First-principles data

According to r2SCAN meta-GGA, an O atom (bonded to 1 Ga and 2 Zn; 3.26 Å from the defect) at an O vacancy with one H 3.9 Å away (charge -1; as H on metal; the missing O was bonded to 3 Ga; the metals nearest to the vacant site are Ga at 1.3 Å, Ga at 1.5 Å, Zn at 1.8 Å, Zn at 3.2 Å and Zn at 3.3 Å) in Ga-Zn-O in the amorphous phase (Ga:Zn at. ratio 1:1) (remark: not checked against measurements; a learned potential made the glass; metals trap two of the electrons; without the cell's charged background, about 0.2 eV higher per unit of positive charge; with the core hole its sign may differ) has an initial-state O 1s binding-energy shift (relative to its element's mean in the defect-free film) of -0.43 eV and an initial-state O 1s binding-energy shift (relative to the same atom without the defect) of -0.11 eV.
At the r2SCAN molecular dynamics level, the recoil ejection of NH from the surface of OH/H-terminated AlN(10-10) surface, with one OH atop every topmost Al and one H atop every topmost N (10.84 eV center-of-mass recoil of NH along the outward normal, with its N atom 2.25 Å below the highest atom and 3 N-Al bonds to the substrate, cell area 0.93 nm², T = 0 K, one trajectory) shows a gain in potential energy (at 95.75 fs) of 9.25 eV, a gain in potential energy (at 124.25 fs) of 9.00 eV and a gain in potential energy (at 145.25 fs) of 9.04 eV.
According to RPBE//r2SCAN+rVV10, the etch step *Zr + *OH + HF(g) + NH3(g) → *Zr-F + H2O(g) + NH3(g) (HF turning OH into H2O, with NH3 as the proton's relay) on hydroxylated monoclinic ZrO<sub>2</sub>(001) with 7.5 bridging OH per nm² (simulation box with 1.07 nm² in-plane area) (remark: not checked against measurements; a higher saddle may lie on the way; a lower path may exist; the saddle covers only a later part of the step; the saddle covers only part of the step) has a reverse barrier (from the adsorbed products) of 0.08 eV.
At the HSE06 on r2SCAN geometries level, an In atom (bonded to 6 O; 3.49 Å from the defect) at an O vacancy holding two H (charge 0; as two H on metals; the missing O was bonded to 3 In; nearest metals In at 2.2 Å, In at 2.3 Å, In at 2.4 Å, In at 3.2 Å and In at 3.2 Å) in amorphous In<sub>2</sub>O<sub>3</sub> (remark: such values missed their lab check, which had only other elements; a learned potential made the glass) shows a quadrupole coupling C_Q of ¹¹⁵In of 96 MHz.